First-principles data

formula, system, theory, widest angle at molybdenum between Mo–Cl and Mo–N bonds [°]
gaseous MoCl4(NMe2)⁺, "singlet, cation of: tetrachloro(dimethylamido)molybdenum", ωB97X-D3(BJ), 118
gaseous MoCl3(NMe2)⁻, "quartet, anion of: trichloro(dimethylamido)molybdenum", ωB97X-D3(BJ), 126